Calculated properties

With LAK on r2SCAN geometries, we obtain for an In atom (bonded to 5 O; 2.86 Å from the defect) at an O vacancy (charge +2; the missing O was bonded to 1 In, 1 Ga and 2 Zn; nearest metals Zn at 2.0 Å, Ga at 2.1 Å, Zn at 2.1 Å, In at 2.9 Å and Zn at 3.1 Å) in low-density amorphous InGaZnO<sub>4</sub> (4.75 g/cm³) (remark: such values missed their lab check, which had only other elements; a learned potential made the glass) a quadrupole coupling C_Q of ¹¹⁵In of -300 MHz.